Calculated properties

Experimentally, BaCO3 (witherite, Pnma) has a bulk modulus of 50.4 GPa (single crystal, 298 K, high-pressure X-ray diffraction). According to PBEsol, rhombohedral BaCO3 (barium carbonate) [R3m, #160] (+4.5% uniaxial strain along [0001]) has a K_0 of 49 GPa.
In the lab, NbC (Fm-3m) shows a zone-centre TO phonon of 17 THz (zone-centre optical mode, TO and LO not distinguished). According to PET-OMAD-S (machine-learned potential), B1 niobium carbide (remark: without LO-TO splitting) has a highest-frequency Γ mode without LO–TO splitting of 517 cm⁻¹.
At the PBEsol+SOC level, WGeC2 [R3m] (on the lattice of WSiC2) shows a DOS near E_F (about ±0.2 eV) of 0.311 states/eV per atom and an average electron speed at the Fermi level of 4.066 10⁵ m/s.
According to PBE, trigonal CNbTa [P3m1, #156] has a heat of formation of -0.63 eV per atom.